First-principles data

Q: What does HSE06 give for HfTiS4 (space group P21, #4)?
A: The energy of formation is -1.44 eV/atom.

Task: estimate the MS1 result for beta′-molybdic anhydride (remark: doubtful: it includes the strain energy of another functional's geometry).
Answer: energy of formation -1.97 eV/atom
Measurements on MoO3 (molybdite, Pnma) find a formation enthalpy of -745.2 kJ/mol (298 K).